Calculated properties

1. amorphous Ga-Zn-O with Ga:Zn = 1:1, Zn atom (bonded to 4 O; 3.85 Å from the defect) at an O vacancy holding two H (charge +2; as one H on metal and a hydroxyl; the missing O was bonded to 2 Ga and 1 Zn; nearest metals Ga at 1.9 Å, Ga at 1.9 Å, Ga at 3.5 Å, Zn at 3.8 Å and Ga at 3.8 Å): r²SCAN (remark: not checked against measurements; a learned potential made the glass; includes a lasting rearrangement of the glass; without the cell's charged background, about 0.2 eV higher per unit of positive charge; with the core hole its sign may differ) initial-state Zn 1s core-level shift (CLS) from the mean Zn binding energy in the defect-free film 0.48 eV, initial-state zinc 1s core-electron binding energy minus that of the same atom without the defect -0.01 eV
2. bare Ir(111), ordered monolayer of the phosphonic acid C10H6F17O3P (R-PO(OH)2 → RPO3H* + ½ H2, R = 1H,1H,2H,2H-perfluorodecyl), 2.62 molecules per nm², 1 per cell: optB88-vdW on rev-vdW-DF2 geometries (remark: not checked against measurements; a thicker slab probably binds a little more strongly) monolayer formation energy per molecule from the uncoated substrate and the vapor (negative values favorable) -2.19 eV
3. adsorbed BH2 on Mo(321) with preadsorbed Cl at 7.2 atoms/nm², lateral cell area: 1.11 nm²: rev-vdW-DF2 (remark: this method missed its lab check on clean surfaces; the layer rearranges into a higher form than its reference, and a lower one may exist) E_f (vs. BH3(g), H2(g)) -2.26 eV, weakening of adsorption relative to the clean surface (positive if weaker) 0.49 eV
4. the aqueous conversion of [Cu(C10H8N2)(H2O)2]⁺ (distorted tetrahedral, singlet, ligand bound by 2 ring N) to [Cu(C10H8N2)(H2O)]⁺ (trigonal planar, singlet, ligand bound by 2 ring N), balanced by liquid water; ligand, in any protonation state: 2,2′-bipyridine: ωB97M-V/SMD//B3LYP-D4 with no outer waters (remark: not checked against measurements) standard Gibbs free energy change at 25 °C -6.3 kJ/mol
5. Si–O bond cleavage in Si(OSiH3)F2-OSiH3 (a cluster model of SiO2) by OH⁻ in aqueous solution, no explicit water beyond the model, etchant concentration 1 mol·L⁻¹, associative mechanism: ωB97M-V/SMD//B3LYP-D4 (remark: this method missed its lab check; with so few waters the barrier may be far off) Gibbs free energy of activation ΔG‡ at 25 °C for the greatest climb from the reactants or any previously reached minimum 71.7 kJ/mol, base-10 logarithm of the per-bond Eyring rate in s⁻¹ at 25 °C and an etchant concentration of 1 mol L⁻¹ 0.2
6. amorphous In-Ga oxide (In:Ga = 2:1), O atom (of a hydroxyl; neighbours Ga at 1.95 Å (which has 4 O), In at 2.33 Å (6 O), In at 2.34 Å (6 O); H at 0.978 Å; 0.98 Å from the defect) at an O vacancy holding two H (charge +2; as one H on metal and a hydroxyl; the missing O was bonded to 4 In; nearest metals In at 2.1 Å, In at 2.2 Å, In at 2.5 Å, In at 2.6 Å and Ga at 3.6 Å): r²SCAN (remark: not checked against measurements; a learned potential made the glass; without the cell's charged background, about 0.2 eV higher per unit of positive charge; with the core hole its sign may differ) initial-state O 1s core-level shift (CLS) from the mean O binding energy in the defect-free film 1.15 eV, initial-state oxygen 1s core-electron binding energy minus that of the same atom without the defect 1.69 eV
7. monoclinic ZrO2 (P21/c), Cl on O's site next to interstitial H, charge -1, spin 1/2, on the O site with 3 Zr at a mean 2.09 Å, about C1 symmetry, nucleus: O with 4 Zr at 2.12 to 2.27 Å, 2.12 Å from the atom with the most spin: r²SCAN on HSE06 geometries (remark: in a test radical the isotropic part was over 25% off the all-electron value) isotropic ¹⁷O HFCC -2.40 MHz, axial component of the ¹⁷O hyperfine tensor, (A∥ − A_iso)/2 -5.70 MHz
8. the gas-phase protolysis Ru(C2H5)Cp(CO)2 + CH3CH2OH → Ru(CH3CH2O)(C2H5)(CO)2 + CpH: transition-state theory with Eckart tunneling on PBE0-D3(BJ)//ωB97X-D3(BJ) (remark: the same calculation in ωB97M-V missed its lab check on rates) log10(k∞/cm³ molecule⁻¹ s⁻¹) at 100 °C -31.4, log10(k∞/cm³ molecule⁻¹ s⁻¹) at 200 °C -27.8, log10(k∞/cm³ molecule⁻¹ s⁻¹) at 300 °C -25.6, log10(k∞/cm³ molecule⁻¹ s⁻¹) at 400 °C -24.0
9. interstitial O near the interface of HfSiO4 on Si(001), 0.5 Å into the Si from interface 2, the lower (001) face of Si against HfSiO4, bonded to 3 Si at charge +2, bonded to 2 Si at charge -2, Fermi level at the VBM of Si, against O2 molecules: HISS (remark: one site in one model; not converged with the cell's size; its depth differs with its charge; not checked against measurements) defect formation energy in charge state +2 -2.01 eV, defect formation energy in charge state +1 -1.71 eV
10. Si2V (P6222), oxygen interstitial migration: r²SCAN+rVV10 on rescaled r²SCAN geometries (remark: not checked against measurements; a lower path may have been missed; by separate channels that join only at a higher energy) diffusion barrier in the (001) plane without zero-point correction 0.41 eV, Em in the (001) plane (incl. r2SCAN ZPE) 0.38 eV
11. the reaction RhCl(PF3)2* → Rh(PF3)2* + Cl* on Rh(211) precovered with 5.6 Al per nm², 1.78 nm² cell: optB88-vdW//rev-vdW-DF2 (remark: the same calculation in rev-vdW-DF2 missed its lab check on clean surfaces' barriers) ETS − E(gas-phase reactant) -3.89 eV
12. Si0.5Ge0.5(100)-(2×1), with one Cl on each dimer atom, etch step (*Ge)SiCl3 + *Ge-Cl → *Ge + *Ge + SiCl4(g) (SiCl4 leaving, with a neighbour's Cl; once the site has reacted with 2 Cl2), at the Si that starts bonded to Cl at 2.07, Cl at 2.07, Cl at 2.08, Cl at 2.68 and Ge at 2.55 Å, whose 2.55 Å bond breaks, 1.22 nm² cell: transition-state theory on rev-vdW-DF2//r²SCAN+rVV10 (remark: r2SCAN+rVV10 missed its lab check on barriers; includes the strain of a crowded layer; one random arrangement of the alloy) log10 of the first-order rate constant (s⁻¹) for crossing the reaction barrier at 25 °C 9.8, log10 of the first-order rate constant (s⁻¹) for crossing the reaction barrier at 250 °C 11.1, log10 of the first-order rate constant (s⁻¹) for crossing the reaction barrier at 600 °C 11.8
13. unsupported 6-cation-layer Hf0.5Zr0.5O2 (100) slab cleaved from the antipolar Pbca phase, indices in the a, b, c = 10.0, 5.2, 5.1 Å setting, Hf/Zr alternating plane by plane, after adsorption of 1 HF per side per 27 Å² cell: HSE06 on r²SCAN+rVV10 geometries (remark: not checked against measurements; the bare film is only metastable; sensitive to the arrangement of H) IE shift vs. bare film (from bulk Ev, avg. of both faces) 0.46 eV
14. amorphous InGaZnO_x (In/Ga/Zn molar ratio 1/1/2), In atom (bonded to 5 O; 2.83 Å from the defect) at interstitial H (charge -1; as a hydroxyl; nearest metals Zn at 2.4 Å, Zn at 2.5 Å, Zn at 2.6 Å, Zn at 2.7 Å and In at 2.8 Å): r²SCAN (remark: not checked against measurements; a learned potential made the glass; it may ionize in a larger cell; metals trap two of the electrons, and in HSE06 such forms are almost never as stable as charge +1; without the cell's charged background, about 0.2 eV higher per unit of positive charge; with the core hole its sign may differ) initial-state In 1s core-level shift (CLS) from the mean In binding energy in the defect-free film -0.11 eV, initial-state indium 1s core-electron binding energy minus that of the same atom without the defect 0.00 eV
15. MoH2Cp2 adsorbed on Si-terminated tetragonal MoSi2(112) precovered with 19.4 Mo per nm², lateral cell area: 1.65 nm²: rev-vdW-DF2 (remark: an adsorbate's ring lies on the surface, and has nearly left its metal; an adsorbed state may be short-lived) d_min(Mo_ads-Mo_surf) 2.80 Å, shortest C-Mo distance (adsorbate C, surface Mo) 2.25 Å, shortest H-Mo distance (adsorbate H, surface Mo) 1.89 Å, d_max(Mo-C) within the adsorbate 2.56 Å, d_max(C-C) within the adsorbate 1.49 Å, d_max(Mo-H) within the adsorbate 1.97 Å
16. alpha-Al2O3, defect pair of a calcium substitutional on aluminum and a carbon substitutional on oxygen (Ca_Al–C_O), charge 0, spin 1/2, about C1 symmetry, nucleus: O with 1 C at 1.51 Å and 3 Al at 1.86 to 2.20 Å, 1.51 Å from the atom with the most spin: HSE06 (remark: this charge is never the stable one) isotropic ¹⁷O HFCC -7.22 MHz, axial component of the ¹⁷O hyperfine tensor, (A∥ − A_iso)/2 -10.6 MHz, ¹⁷O quadrupolar coupling constant CQ -9.07 MHz, asymmetry parameter of the electric-field-gradient (EFG) tensor 0.79, net unpaired spin inside the atomic Voronoi polyhedron 0.053 electrons, s-orbital spin population in the atom's PAW sphere 0.001 electrons
17. GaInO4Zn (P2/m), defect pair of a fluorine interstitial defect and a lithium substitutional on zinc (F_i–Li_Zn), no cation disorder, net spin moment per supercell 4 μB in charge state +2 and 3 μB in charge state +1: HISS (remark: the same atoms are lower as another defect; this method missed its lab check) trap level Et − Ev (2+/+) 0.53 eV, trap depth Ec − Et (2+/+) 3.52 eV
18. H-terminated Si(100)-(2×1) (one H per dimer atom), band of the Si-H stretch of SiH bonded to three Si (4 modes per cell) at the reacting site after the step Si-H* + MoOCl4 → Si-MoOCl3* + HCl, A_cell = 1.2 nm²: PBEsol (remark: the product may have lower forms) ω_harm (intensity-weighted mean) 2110 1/cm
19. reaction Sc(Me-amd)Cp2* + H* → ScCp2* + HMe-amd* on Al/Sc-terminated Al3Sc(111) precovered with 6.9 H per nm², 2.03 nm² cell, HMe-amd: N,N'-dimethylacetamidine, Me-amd: N,N'-dimethylacetamidinate: r²SCAN+rVV10//rev-vdW-DF2 (remark: the same calculation in rev-vdW-DF2 missed its lab check on clean surfaces' barriers; the layer rearranges into a higher form than its reference, and a lower one may exist; the search may have missed a lower arrangement of the layer; only an estimate, as no saddle converged; the clean surface's cell may differ in width; the clean surface's value is doubtful) transition-state destabilisation relative to the clean surface, both energies referenced to the gas (positive = less stable) 0.44 eV
20. NbC (Fm-3m), Ta migration by the vacancy mechanism, on Nb's site, paired with a vacancy of Nb: optB86b-vdW on r²SCAN geometries (remark: not checked against measurements) solute–vacancy binding energy (positive = attractive) 0.04 eV
21. amorphous In-Zn-O with In:Zn = 2:1, O atom (bonded to 2 In and 2 Zn at 1.95 to 2.18 Å), pristine structure from quench run 7: HSE06 on r²SCAN geometries (remark: such values missed their lab check; a learned potential made the glass) ¹⁷O quadrupolar coupling constant C_Q 3.13 MHz
22. pristine AlN(10-10), band of the C-H stretch of CH3 bonded to N (the highest in wavenumber of 6 such; one mode per cell) at the reacting site after the step Hf(NMe2)4 → Hf(NMe2)3* + NMe2*, A_cell = 0.9 nm²: HSE06-D3(BJ) (remark: the product may have lower forms) ν̃_harm 3240 1/cm
23. Pt(111) (clean surface), ordered monolayer of the alcohol C12H26O (R-OH → RO* + ½ H2, R = dodecyl), 4.28 molecules per square nanometre, with 2 in the computational cell: rev-vdW-DF2 (remark: this kind of calculation missed its lab check; such tilts were far too large) average cant angle of the tails, measured from the surface normal 42.5 deg
24. shorted FeCAP made of (001)-oriented Pca21 Hf0.5Zr0.5O2 and Mo(110) electrodes, 8 cation planes thick, ordered alloy, bcc Mo strained to fit the film, abrupt single-domain model, polarization counted from cubic fluorite, with Sc in place of all the outermost cations and 1/2 O removed for each outermost cation at its top interface, polarized away from the top interface, planes counted from the interface that the polarization points away from: r²SCAN+rVV10 (remark: not checked against measurements) layer-averaged cation Bader charge (cation layer 1) 2.00 e, layer-averaged cation Bader charge (cation layer 2) 2.66 e, layer-averaged cation Bader charge (cation layer 3) 2.67 e, layer-averaged cation Bader charge (cation layer 4) 2.67 e, layer-averaged cation Bader charge (cation layer 5) 2.67 e, layer-averaged cation Bader charge (cation layer 6) 2.67 e
25. AlRh (Pm-3m), I bound to the Al vacancy, I coordinated by 8 Rh and 6 Al: r²SCAN smallest ħω of the three localized I modes in a rigid host lattice 17 meV, second-lowest of the three local vibrational mode energies of I (host atoms fixed) 17 meV, ħω_max of the three I modes (fixed host) 17 meV
26. Ag3Sn (Pmmn), D0a structure, axes b < c < a, in shear on (010) along [100], other stresses relaxed: RPBE true (Cauchy) shear stress when sheared by 12.2% 1.94 GPa, true (Cauchy) shear stress when sheared by 14% 1.91 GPa, true (Cauchy) shear stress when sheared by 17.5% 1.78 GPa
27. gaseous Ge(dmamp)2, name: bis(1-dimethylamino-2-methyl-2-propoxo)germanium: binary-encounter-Bethe (BEB) theory on G0W0 levels//ωB97X-D3(BJ) (remark: this method missed its lab check) maximum of the total ionization cross section σ_ion(E) for electron collisions 48.5 Å²
28. β-Si3N4(0001) slab terminated by 6.0 OH and 6.0 NH per square nanometer of surface, F atom (bonded to Mo; accepting 2 H bonds from N) of intact adsorbed MoF6, adsorbed at a surface density of 0.67 × 10¹⁴ per cm²: PBEsol ΔSCF on r²SCAN+rVV10 geometries (remark: not checked against measurements; the surface is metastable, as it has a lower form; a bond of the surface opens; less sure, as electrons probably drifted into a level that the hole pulls down) chemical shift ΔEb of the fluorine 1s binding energy relative to fluorine bonded to molybdenum in MoF6 vapour -3.46 eV
29. InAl3As4 (P-43m), interstitial Cl, an ordered alloy: HSE06 d_min(Cl–Al), q = +1 2.22 Å, d_min(Cl–Al), q = -1 2.40 Å
30. gaseous CoCp(chd), name: (1,3-cyclohexadiene)(cyclopentadienyl)cobalt: binary-encounter-Bethe (BEB) theory on Hartree-Fock orbitals with an ωB97M-V threshold (remark: not checked against measurements; its ionization threshold is unsure) total electron-impact ionization cross section at 50 eV 25.0 Å², total electron-impact ionization cross section at 70 eV 27.0 Å², total electron-impact ionization cross section at 100 eV 26.9 Å², total electron-impact ionization cross section at 200 eV 22.2 Å², total electron-impact ionization cross section at 500 eV 13.5 Å², total electron-impact ionization cross section at 1000 eV 8.35 Å²
31. SiH2OCH(CH3)2(ads) → SiHOCH(CH3)2(ads) + H(ads) on Ti5Si3(0001) with mixed Si/Ti termination: rev-vdW-DF2 (remark: this method missed its lab check; the program warned about an electronic state; the barrier may be too low, as DFT didn't follow the whole path) Ea from the adsorbed reactant 0.65 eV
32. near-interface H interstitial at coherently strained In0.5Ga0.5P on GaAs(001), interface 1, 4.2 Å into the GaAs, charge-dependent bonding: 1 As + 1 Ga (q = +1), 1 Ga (q = -1): HSE06 (remark: one site in one model; a metastable level; this method missed its lab check) Fermi level position above the In0.5Ga0.5P VBM where the stable charge state changes between 0 and -1 0.76 eV, (0/-1) charge transition level below the CBM of In0.5Ga0.5P 1.00 eV